{"formula": "fluorine incorporated in place of oxygen in an amorphous Ga-Zn-O network (Ga-to-Zn ratio of 1 to 2)", "case": "charge state +1, F⁻ ion bound to one Ga at 1.86 Å and one Zn at 2.15 Å", "xc": "r²SCAN", "remark": "a learned potential made the glass", "highest harmonic LVM wavenumber of the defect in a rigid host [cm^-1]": 459, "net atomic charge of that F from Bader analysis [e]": -0.79}
{"formula": "amorphous mixed oxide of indium, gallium and zinc in the atomic proportions 2:1:1", "case": "Ga atom (bonded to 5 O; 3.69 Å from the defect) at an O vacancy (charge +2; the missing O was bonded to 1 In, 1 Ga and 2 Zn; nearest metals Zn at 1.9 Å, Ga at 2.0 Å, In at 2.0 Å, Zn at 2.7 Å and Zn at 3.7 Å)", "xc": "HSE06 on r2SCAN geometries", "remark": "such values missed their lab check; a learned potential made the glass; includes a lasting rearrangement of the glass", "C_Q(⁷¹Ga) [MHz]": -18.6}
{"formula": "Y5Ge3", "sg": "P6_3/mcm, #193", "case": "r2SCAN-optimized geometry", "xc": "r2SCAN+SOC", "product of bulk resistivity and electron mean free path for current along a, with constant mean free path [×10⁻¹⁶ Ω m²]": 51.4, "ρ₀λ product along c (constant mean free path approximation) [×10⁻¹⁶ Ω m²]": 33.1, "constant-mean-free-path ρλ (harmonic mean over the three principal axes) [×10⁻¹⁶ Ω m²]": 43.4}
{"formula": "gaseous Ge2H6", "case": "name: digermane", "xc": "binary-encounter-Bethe (BEB) theory on Hartree-Fock orbitals with an ωB97M-V threshold", "remark": "not checked against measurements", "σ_ion (total, electron impact, 12 eV) [Å²]": 0.333, "σ_ion (total, electron impact, 15 eV) [Å²]": 1.77, "σ_ion (total, electron impact, 20 eV) [Å²]": 4.27, "σ_ion (total, electron impact, 30 eV) [Å²]": 7.44, "σ_ion (total, electron impact, 50 eV) [Å²]": 9.25, "σ_ion (total, electron impact, 70 eV) [Å²]": 9.20}
{"formula": "molybdenite (MoS2)", "sg": "P6_3/mmc, #194", "case": "Bi_S", "xc": "r2SCAN+rVV10 with HSE06 band edges", "remark": "spin-orbit coupling matters here, and is left out; this method missed its lab check", "(0/-1) thermodynamic transition level above the valence band edge [eV]": 0.34, "(0/-1) thermodynamic transition level below the conduction band edge [eV]": 1.14}
{"formula": "Nd-doped m-ZrO2 (P21/c), 18.8 cat% Nd, with 4.69% compensating O vacancies", "case": "zero stress, one Zr26Nd6O61 special quasirandom structure (SQS)", "xc": "r2SCAN+rVV10", "mean static dielectric constant at fixed strain": 20.9, "lowest principal low-frequency permittivity at constant strain, electronic plus ionic": 18.3, "intermediate principal value of the clamped static dielectric tensor": 21.1, "maximum principal static dielectric constant, strain-clamped": 23.2}
{"formula": "gas-phase reaction Sn(NMe2) → Sn + NMe2", "xc": "a collision-limit estimate on PBE0-D3(BJ)", "remark": "not checked against measurements; spin-orbit coupling is treated only roughly", "log10(k∞,max/s⁻¹) at 200 °C": -8.8, "log10(k∞,max/s⁻¹) at 300 °C": -4.5, "log10(k∞,max/s⁻¹) at 400 °C": -1.4}
{"formula": "amorphous InGaZnO4", "case": "O atom (bonded to 1 In, 1 Ga and 1 Zn; 3.12 Å from the defect) at an O vacancy holding one H (charge +1; as H on metal; the missing O was bonded to 3 In and 1 Zn; nearest metals Zn at 2.1 Å, In at 2.1 Å, In at 2.6 Å, In at 2.8 Å and Ga at 3.0 Å)", "xc": "r²SCAN", "remark": "such values missed their lab check; a learned potential made the glass; the structure isn't a minimum in HSE06", "C_Q(¹⁷O) [MHz]": 4.95, "EFG asymmetry parameter η": 0.38}
{"formula": "gaseous Al(iPr)3", "case": "name: triisopropylaluminium", "xc": "ωB97M-V without VV10//ωB97X-D3(BJ)", "permanent dipole moment [D]": 0.16}
{"formula": "transition state of the gas-phase protolysis Ru(EtCp)(dmpd) + HCOOH → Ru(EtCp)(HCOO) + Hdmpd", "case": "singlet path; Hdmpd: 2,4-dimethyl-1,3-pentadiene, dmpd: 2,4-dimethylpentadienyl", "xc": "ωB97X-D3(BJ)", "Ru-C distance (breaking bond) [Å]": 2.09, "order of the breaking ruthenium-carbon bond from Mayer analysis": 1.84, "H-O distance (breaking bond) [Å]": 1.33, "order of the breaking hydrogen-oxygen bond from Mayer analysis": 0.35, "d(Ru–O) of the forming bond [Å]": 2.15, "BO_Mayer(Ru–O) of the forming bond": 0.45}
{"formula": "an isolated pair of neutral Si and Os atoms", "case": "lowest electronic state found, the interaction energy over the bare nuclei's repulsion", "xc": "scalar-relativistic r2SCAN", "remark": "not checked against measurements; lacks spin-orbit coupling, which matters here", "screening function at an interatomic distance of 1.5 Å": 0.000765, "screening function at an interatomic distance of 1.6 Å": 0.000290, "screening function at an interatomic distance of 1.8 Å": -0.000301, "screening function at an interatomic distance of 2 Å": -0.000569}
{"formula": "amorphous organosilicate dielectric (SiCOH) averaging 0.67 methyl groups per silicon atom (simulated as Si27C18O45H54)", "case": "reaction Si-O + HCl → Si-Cl + H-O of one molecule with one Si-O bond, for a single site chosen for its low-energy product, bond length 1.64 Å, the Si under attack bound to 3 O and 1 C and the departing O to 2 Si at 140° to that bond", "xc": "r2SCAN on r2SCAN+rVV10 geometries", "remark": "barely checked against measurements; the glass is a bond-switching model; probably about 0.2 eV too low, to judge by coupled cluster on molecules", "reaction barrier measured from the free molecule and the empty glass [eV]": 1.23, "E_a (from the molecule's lowest state next to the bond) [eV]": 1.20}
{"formula": "Ba3Sn5", "sg": "Cmcm, #63", "case": "r2SCAN-relaxed structure, b < a < c", "xc": "PBEsol + Boltzmann transport with a constant mean free path", "remark": "not checked against measurements", "transverse ordinary magnetoresistance Δρ/ρ_0 (three-axis mean, B × mean free path = 100 T·nm) [%]": 3.2, "transverse ordinary magnetoresistance Δρ/ρ_0 (three-axis mean, B × mean free path = 1000 T·nm) [%]": 77, "ordinary (orbital) longitudinal magnetoresistance averaged over three axes at a field–mean-free-path product of 100 T nm [%]": 2.0, "ordinary (orbital) longitudinal magnetoresistance averaged over three axes at a field–mean-free-path product of 1000 T nm [%]": 30}
{"formula": "fcc Rh Σ5 (210)[001] symmetric tilt grain boundary with Cu segregant", "case": "solute concentration per unit boundary area: 1.24 nm⁻²", "xc": "PBEsol", "remark": "the same calculation in r2SCAN missed its lab check", "impurity segregation energy at its preferred segregation site, relative to its preferred site in bulk rhodium (negative if bound) [eV]": -0.27}
{"formula": "an extra Cu atom in amorphous Ti47N33O20", "case": "relaxed from the largest voids, mean over sites", "xc": "r²SCAN", "remark": "a learned potential made the glass", "Q_B(Cu) at the TS of the lowest-E_a hop [e]": 0.45, "Bader volume of Cu at the saddle point of the lowest-barrier hop [Å3]": 12.2, "m_Cu at the transition state (TS) of the lowest-barrier hop [μB]": 0.0, "Cu nearest-neighbor distance in the transition state of the easiest hop [Å]": 1.95}
{"formula": "CHF3 adsorbed on a freestanding graphene sheet", "case": "non-dissociative adsorption, θ = 0.77 nm⁻²", "xc": "r2SCAN+rVV10", "E_def,surf [eV]": 0.00, "ΔE_def of the adsorbate [eV]": 0.00, "adsorbate-slab interaction energy, excluding deformation energies [eV]": -0.22, "nonlocal dispersion contribution to the adsorption energy [eV]": -0.13, "ZPE change on adsorption [eV]": 0.01, "top harmonic vibrational wavenumber of the adsorbate [cm^-1]": 3098}